* amorphous InGaZnO4, O atom (bonded to 1 In, 1 Ga and 1 Zn; 3.24 Å from the defect) at an O vacancy (charge 0; the missing O was bonded to 2 Ga and 1 Zn; nearest metals In at 2.1 Å, Zn at 2.1 Å, Ga at 2.2 Å, Ga at 2.9 Å and In at 3.2 Å): DFT-r2SCAN (remark: such values missed their lab check; a learned potential made the glass; the sign means little, as η is near 1) electric quadrupole coupling constant C_Q of the O-17 nucleus 5.37 MHz, electric field gradient asymmetry parameter 0.97